Simulation summary

Within SCAN, theta-TaN in P-6m2 (-3% biaxial strain in the (0001) plane) is found to have a density of states within about 0.2 eV of the Fermi energy of 0.028 states/eV per atom, a total energy per atom referenced to zero strain of 53.94 meV per atom and a mean in-plane stress σ$_{∥}$ (positive = tensile) of -28.09 GPa.
A two-dimensional structure of GeBiSbTe4 (uniaxial strain of -1.5% parallel to the shortest primitive vector) was studied in HSE06@PBE (remark: doubtful), where its conduction band minimum below the vacuum level equals 3.9 eV.
Within GGA-PBEsol, MgCu$_{5}$S$_{3}$Se$_{3}$ in P3m1 is found to have a density of states within about 0.4 eV of the Fermi energy of 0.678 states/eV per atom.
CrFe$_{2}$B$_{3}$ in Amm2 was studied in GGA-PBEsol, where its theoretical band gap equals 0.0 eV.